Experiment gives bulk Y2O3 (Ia-3) a band gap of 5.6 eV (approximate). At the r2SCAN level, the (10-11) surface of A-type yttrium oxide (11.1 Å film) shows a computed lowest direct band-gap energy E_dir of 0.623 eV.

According to HSE06, Sb at the Ge position (SbGe) (3-fold site) in Ca3Ag2Ge4 (C2/m, monoclinic) (1 in 12) has a density of states N(E) averaged over approximately E_F ± 0.4 eV of 0.267 states/eV per atom.

At the PBEsol level, the (100) surface of GaAl2PSb2 (Imm2) (10.5 Å film) shows an ionization energy of 5.04 eV.

According to r2SCAN, the (110) surface of ordered W0.1Mo0.9 (P4/mmm, tetragonal) (4.4 Å film) has a work function φ of 4.46 eV.

At the PBEsol level, Sc6IrSb2 (P-62m, hexagonal) shows a density of states N(E) averaged over approximately E_F ± 0.2 eV of 1.218 states/eV per atom, an arithmetic mean of the Voigt and Reuss shear moduli of 39.52 GPa, a Young's modulus (Voigt–Reuss–Hill average) of 102.7 GPa, a second-order elastic constant C11 of 132.4 GPa, a second-order elastic constant C12 of 74.13 GPa and a second-order elastic constant C13 of 60.63 GPa.

At the MACE-MPA-0 (machine-learned potential) level, MnFeB3 (Cmcm, orthorhombic) shows a lowest Γ-point phonon frequency excluding acoustic modes (imaginary reported as negative) of 133.1 cm-1.

According to mBEEF, Bi at the Li position (BiLi) in LiLa2FeO6 (R-3, rhombohedral) (1 in 4) (remark: not the ground state) has a net spin magnetization integrated over the cell of 14 μB and a maximum local spin moment of 3.287 μB.

At the PBEsol level, ordered PtSe0.5S0.5 (P4/mmm, tetragonal) shows an atomic volume of 16.6 Å3/atom.

According to MS-B86bl, Mg3Te2Se (Immm, orthorhombic) has an orientationally averaged effective hole mass (harmonic average) of 0.499 m_e and a ΔE_mix vs. Fm-3m MgSe and Fm-3m MgTe of 22.70 meV atom⁻¹.

At the PBEsol level, TaVO5 (Pmc2_1, orthorhombic) shows a unit-cell edge length a of 3.417 Å, a lattice constant b of 5.426 Å and a cell parameter along the c axis of 11.78 Å.

According to r2SCAN+SOC, Ti at the Zr position (TiZr) in MgZrPtAg (F-43m, cubic) (1 in 8) (remark: doubtful: it includes the strain energy of another functional's geometry) has a ΔE_sub of 0.43 eV.

According to PBEsol, BaAu2GaAl (I-4m2) has a B_0 of 69 GPa.

At the HSE06 level, the (100) surface of ZrTa2C (Cmmm, orthorhombic) (7.2 Å film) (remark: doubtful: it includes the strain energy of another functional's geometry) shows a surface energy of 2.36 J/m2.

At the r2SCAN level, Sn at the P position (SnP) (site 2 of 6) in WMo3P6As2 (Cm, monoclinic) (1 in 18) shows a unit-cell edge length a of 11.43 Å, a lattice constant b of 3.206 Å, a cell parameter along the c axis of 10.21 Å, an average distance from the dopant site to its 5 nearest neighbors of 2.638 Å and a ΔV/V (per-atom volumes) of 1.804 %.

According to r2SCAN+SOC, the (010) surface of Y6PtZn5 (Cmmm) (7.4 Å film) has a density of states N(E) averaged over approximately E_F ± 0.2 eV of 0.848 states/eV per atom.

According to r2SCAN, Ga at the Sn position (GaSn) in ordered Sn0.25Ge0.75O2 (P2/m, monoclinic) (1 in 4) has a ΔE_sub of 0.92 eV.